* wurtzite gallium nitride (P63mc), Fe–Sn defect pair (Fe_Ga–Sn_Ga), charge 0, spin 2, about Cs symmetry, nucleus: N with 2 Ga at 1.92 Å, 1 Sn at 2.00 Å and 1 Fe at 2.10 Å, 2.1 Å from the atom with the most spin: DFT-HSE06 ¹⁴N Fermi contact hyperfine constant 4.22 MHz, ¹⁴N dipolar HFCC A_dip (A∥ = A_iso + 2A_dip) 0.59 MHz, quadrupolar coupling constant CQ for nitrogen-14 -1.66 MHz, quadrupole asymmetry parameter 0.76, net spin within the atom's Voronoi cell 0.048 electrons, s-orbital spin population in the atom's PAW sphere 0.005 electrons
* amorphous In-Ga-O with In:Ga = 1:5, O atom (bonded to 3 Ga; 3.61 Å from the defect) at interstitial H (charge -1; as H on metal; nearest metals Ga at 1.6 Å, Ga at 2.3 Å, Ga at 2.4 Å, Ga at 2.9 Å and In at 3.2 Å): DFT-r2SCAN (remark: such values missed their lab check; a learned potential made the glass; usually not the lowest form at this charge) ¹⁷O C_Q 6.33 MHz, η (EFG) 0.17
* cubic Al1 Sc1 (Pm-3m), freestanding 0.6-nm-diameter nanowire oriented along the [100] direction, 5 atoms per unit cell, composition Al3Sc2: DFT-r2SCAN fraction of bulk bonds broken in the ideal cut (bond cutoff 3.51 Å) 49 %, fraction of atoms with CN < CN_bulk in the ideal bulk-truncated structure 100 %
* surface reaction IrCl(CO)3_ads → IrCl(CO)2_ads + CO_ads on Ir(111) with an O precoverage of 7.8 × 10¹⁴ atoms/cm², 1.03 nm² surface supercell: harmonic transition-state theory on optB88-vdW//rev-vdW-DF2 (remark: the same calculation in rev-vdW-DF2 missed its lab check on clean surfaces' barriers; the layer rearranges into a higher form than its reference, and a lower one may exist; may be too fast, as any rise to the separated fragments isn't counted) base-10 logarithm of the forward reaction rate constant in s⁻¹ at 200 °C 8.6, base-10 logarithm of the forward reaction rate constant in s⁻¹ at 300 °C 9.3, base-10 logarithm of the forward reaction rate constant in s⁻¹ at 400 °C 9.8, common logarithm of the reaction probability per surface collision from the gas phase at 300 °C, layer blocking not included 0.0
* clean NiAl(110), ordered monolayer of the thiol C6HF5S (R-SH → RS* + ½ H2, R = pentafluorophenyl), 2.89 molecules/nm², 1 per cell: BEEF-vdW on rev-vdW-DF2 geometries (remark: this kind of calculation missed its lab check; such changes were mostly too negative) change in work function after coating (Δφ) 0.18 eV
* Al(C2H5)2–aminoalkoxide bond scission, Al(C2H5)2(dmap)* → Al(C2H5)2* + dmap*, on the aluminum-terminated Ni2Al3(10-11) surface, dmap: 1-dimethylamino-2-propoxide: r²SCAN+rVV10//rev-vdW-DF2 (remark: the same calculation in rev-vdW-DF2 missed its lab check) activation energy (Ea) relative to the adsorbed reactant state 0.60 eV, ETS − E(gas-phase reactant) -1.46 eV
* β-Si3N4(0001) covered with NH2 (6.0 nm⁻²) and NH (6.0 nm⁻²), band of the wag of NH2 bonded to Hf and Si (mixed with the twist of NH2 bonded to Hf and Si; antisymmetric Si-N stretch of N bonded to Hf and two Si; the 2nd highest in wavenumber of 4 such; one mode per cell) at the reacting site after the step N-H* + HfI4 → N-HfI3* + HI, 1.5 nm² supercell: rev-vdW-DF2 (remark: not checked against measurements; the product may have lower forms) absolute IR intensity A per cell (E-field perpendicular to the surface) 4.6 km/mol
* amorphous Ga-Zn-O with Ga:Zn = 1:5, O atom (bonded to 1 Ga and 2 Zn at 1.81 to 1.92 Å) (the lower in coupling of 2 such), quenched, defect-free, sample ID 6: LAK on r²SCAN geometries (remark: such values missed their lab check; a learned potential made the glass) ¹⁷O C_Q 3.91 MHz